Calculated properties

crystal	space group	case	functional	result
VCl₃	-	freestanding sheet	r²SCAN	density of states N(E) averaged over approximately EF ± 0.2 eV 0.584 states/eV per atom; spin polarization ratio near the Fermi energy 100 %; maximum local spin moment 1.904 μ_B
In₃AlSb₃As	R3m, #160	-	PBE	single-crystal elastic constant C44 18.75 GPa; Poisson's ratio from the Hill-averaged bulk and shear moduli 0.281; HV (empirical estimate) 3.245 GPa; longitudinal sound velocity vl (polycrystalline) 3.719 km/s; transverse sound velocity vt of the polycrystalline aggregate 2.053 km/s; θD from elastic constants 212.2 K
RbYCr₂O₆	P4/mmm, #123	uniaxial strain ε = -2.4% along [100]	PBE	lattice parameter c 7.471 Å; density ρ 5.567 g cm⁻³; average nearest-neighbor distance 2.047 Å; min. O–1NN distance 1.857 Å; longest O–X distance (X = first-shell neighbor) 1.986 Å; average lateral strain 0.758 %
HfCoIr₂Si₄	Pm, #6	-	PBE	density of states N(E) averaged over approximately EF ± 0.2 eV 0.365 states/eV per atom